- a Si vacancy with added 3 H near the interface of SiO2 on Si(001) (model 2), 2.7 Å into the Si from interface 1: HSE06 (remark: one site in one model; one charge is only metastable; includes a wider rearrangement of the stack; this method missed its lab check) transition level above valence band of Si (0/-1) 1.15 eV
- oxygen vacancy near the HfSiO4/Si(001) interface, within the amorphous HfSiO4 layer, 7.1 Å from its boundary with the upper (001) face of Si (interface 1), 2 Hf and 1 Si in the site's first coordination shell: TASK (remark: one site in one model; a nearby site is lower; a lower state of another sort isn't counted; not converged with the cell's size; a lower structure may be missing; the same calculation in HSE06 missed its lab check) transition level above valence band of Si (+2/0) 0.83 eV
- S-substituted two-Si-backed N dangling bond in the interface region of Si2N2O on Si(001), 0.4 Å into the a-Si2N2O from interface 1: HISS (remark: one site in one model; one charge is only metastable; a nearby site is lower; a lower state of another sort isn't counted; includes a wider rearrangement of the stack; its depth differs with its charge; the same calculation in HSE06 missed its lab check) transition level above valence band of Si (+1/0) -0.98 eV
- Si monovacancy near the interface between HfO2 and Si(001), 1.6 Å into the Si from interface 2, the lower (001) face of Si against HfO2, at a site bonded to 4 Si: HSE06 (remark: one site in one model; the defect moves or rebonds away from this site; includes a wider rearrangement of the stack; not converged with the cell's size; this method missed its lab check) transition level above valence band of Si (+2/+1) 0.34 eV, transition level below conduction band of Si (+2/+1) 0.79 eV, transition level above valence band of amorphous HfO2 (+2/+1) 3.19 eV, transition level below conduction band of amorphous HfO2 (+2/+1) 2.36 eV
- interstitial Cl near the Si4O5N2/Si(001) interface, depth 0.1 Å in Si (interface 2), bonded to 1 Si in charge state +1 and to 1 Si in charge state -1: HSE06 (remark: one site in one model; includes a wider rearrangement of the stack; the defect moves or rebonds away from this site; not converged with the cell's size; this method missed its lab check) transition level above valence band of Si (+1/-1) 0.77 eV, transition level below conduction band of Si (+1/-1) 0.36 eV, transition level above valence band of amorphous Si4O5N2 (+1/-1) 2.98 eV, transition level below conduction band of amorphous Si4O5N2 (+1/-1) 3.02 eV